Simulation summary

Q: What does r2SCAN ΔSCF on r2SCAN+rVV10 geometries give for a Cl atom (bonded to Mo; one of 4 alike) of intact adsorbed MoOCl4 on α-cristobalite SiO<sub>2</sub> (101) with silanol number α<sub>OH</sub> = 4.9 nm⁻² (single silanols) (θ = 0.61 nm⁻²) (remark: not checked against measurements)?
A: The Cl 2p3/2 core-level shift (CLS) from the line of Cl bound to Mo in gas-phase MoOCl<sub>4</sub> is -1.05 eV, the initial-state contribution to the Cl 2p3/2 core-level shift relative to Cl bonded to Mo in gas-phase MoOCl<sub>4</sub> is -0.35 eV and the final-state contribution to the Cl 2p3/2 core-level shift relative to Cl bonded to Mo in gas-phase MoOCl<sub>4</sub> is -0.70 eV.

Q: What does transition-state theory on rev-vdW-DF2//r2SCAN+rVV10 give for the reaction MoO2Cl2 → MoOCl2* + O* at a full inhibitor layer of 1-hexyne (bound by BuCCH → C6H9* + ½ H2; 5.9 per nm²) on clean Mo(110) (10 Pa gas pressure, 1.54 nm² cell) (remark: not checked against measurements; from a constrained structure, not a true saddle; the inhibitors move aside, over an unknown barrier; the top may be a constrained point on the way into the layer; with estimated vibrations)?
A: The log10 of the net rate per site in s⁻¹ at 250 °C, ignoring competing reactions is -24.7, the log10 of the net rate per site in s⁻¹ at 400 °C, ignoring competing reactions is -19.3 and the log10 of the net rate per site in s⁻¹ at 550 °C, ignoring competing reactions is -15.8.

Task: estimate the PBEsol ΔSCF on r2SCAN+rVV10 geometries result for a surface Hf atom (bonded to 6 O, and to O of the adsorbate; 1.6 Å below the adsorbate-free surface's top heavy atom; one of 2 alike) beside the adsorbed product of the step O-Hf(OMe)3* + H2O → O-Hf(OH)(OMe)2* + MeOH (earlier: Hf(OMe)4 monomer binds at O-H and loses OMe as MeOH) on hydroxylated monoclinic HfO<sub>2</sub>(-111) surface (2.3 terminal OH/nm², 2.3 bridging OH/nm²) (θ = 0.76 nm⁻²) (remark: its lab check passed, but had no case like this; its calibration, in a metal, may not carry over; the product may have lower forms; less sure for a transition metal in a compound).
Answer: Hf 4f7/2 XPS peak position on a binding-energy scale zeroed at the adsorbate-free surface's vacuum level and calibrated with one measured line 21.13 eV

Task: estimate the rev-vdW-DF2 result for CH<sub>2</sub>CCHCCH/NiSi(111) with mixed Ni/Si termination (remark: this method missed its lab check on binding energies).
Answer: Gibbs adsorption energy within the harmonic approximation at 200 °C and 10 Pa -2.78 eV, Gibbs adsorption energy within the harmonic approximation at 300 °C and 10 Pa -2.46 eV and Gibbs adsorption energy within the harmonic approximation at 400 °C and 10 Pa -2.14 eV

Task: estimate the LC-ωPBE-D3(BJ)/SMD//B3LYP-D4 result for the aqueous cleavage of the Si-O bond of Si(CH3)3-OSi(OH)3 (a cluster model of a silylated oxide or low-k film) by NH3 (direct reaction in 1 M etchant without forming an adduct, 3 extra explicit solvent waters) (remark: this method missed its lab check; the change with temperature is unreliable).
Answer: log₁₀(k<sub>TST</sub>/s⁻¹) per bond (80 °C, [etchant] = 1 M) -4.9

Task: estimate the r2SCAN ΔSCF result for interstitial Pt in β-Si3N4 (P63/m) (charge -2, atom: N with 3 Si at 1.71 to 1.77 Å, 3.0 Å from the defect) (remark: such values missed their lab check).
Answer: ΔE<sub>B</sub>(N 1s) relative to the same site in the perfect lattice -1.31 eV, N 1s core-level binding energy shift relative to the average over N sites in the perfect crystal -1.20 eV, N 1s initial-state CLS vs. the equivalent site in defect-free bulk -1.06 eV and screening contribution to the N 1s binding-energy shift with respect to the corresponding site in the pristine crystal -0.25 eV

Q: What does DFT (LDA) give for rutile TiO2 with 1 Be for Ti and 1 interstitial Be in 16 formula units (lowest arrangement found, stress-free, space group C2/m, the ideal rutile cell's axes a ≤ b, single domain at 0 K and fixed strain) (remark: the same calculation in r2SCAN+rVV10 missed its lab check; the rutile cell is partly reconstructed; the rutile cell can't hold a distortion that may lower it; undoped rutile TiO2 comes out much too soft)?
A: The minimum eigenvalue of the total (electronic + ionic) dielectric tensor is 70.4, the median eigenvalue of the static permittivity tensor ε<sub>s</sub> is 132 and the largest eigenvalue of the static dielectric tensor is 187.

Q: What does DFT (r2SCAN) give for a freestanding (111) thin film (t = 0.37 nm) of TiN (titanium(III) nitride) (Fm-3m) (3-atomic-layer slab with two Ti-terminated surfaces) (remark: magnetic here, unlike the bulk, perhaps spuriously)?
A: The optimized spacing between layers 1 and 2, counted from the top surface is 1.144 Å and the optimized spacing between layers 2 and 3, counted from the top surface is 1.144 Å.

Task: estimate the HSE06 (relaxed in HSE06) result for nitrogen substituting for oxygen in amorphous InGaZnO<sub>4</sub> generated with a cooling rate of 270 K/ps (nearest neighbors of the original O atom: Ga (1.88 Å), In (2.08 Å), Zn (2.28 Å), In (2.36 Å), E<sub>F</sub> = E<sub>C</sub>, vs. ½N<sub>2</sub> and ½O<sub>2</sub>) (remark: a learned potential made the glass; not checked against measurements, and a related check on crystals missed; one site in one model).
Answer: formation energy in charge state 0 4.68 eV and formation energy in charge state -1 3.51 eV

Q: What does HSE06 on r2SCAN geometries give for an In atom (bonded to 6 O; 2.75 Å from the defect) at interstitial H (charge -1; as H on metal; nearest metals In at 1.9 Å, In at 2.0 Å, In at 2.8 Å, In at 2.8 Å and In at 3.3 Å) in amorphous In<sub>2</sub>O<sub>3</sub> (remark: such values missed their lab check, which had only other elements; a learned potential made the glass; usually not the lowest form at this charge)?
A: The ¹¹⁵In nuclear quadrupole coupling constant (C_Q) is -256 MHz.

Task: estimate the HSE06 (partly with r2SCAN force constants) + T-matrix and Boltzmann transport result for Fe<sub>Si</sub> in 4H-carborundum (P6<sub>3</sub>mc) (4H polytype, hexagonal silicon site, q = -1, 5 unpaired spins, without phonon-carrier scattering, defect density 1e20 cm⁻³, orientation-averaged) (remark: the same calculation in r2SCAN missed its lab check on dopants that give free carriers; leaves out scattering by the defect's spin or reorientation).
Answer: κ<sub>lat</sub> at room temperature with the defects modeled as pure mass disorder 304 W/m-K

Q: What does r2SCAN-D4//ωB97X-D3(BJ) give for MoBr<sub>2</sub>(CO)<sub>4</sub>(g) dissociating to MoBr<sub>2</sub>(CO)<sub>3</sub>(g) and CO(g) (remark: not checked against measurements; a ground state's spin is unsure)?
A: The 0 K bond dissociation energy is 1.07 eV.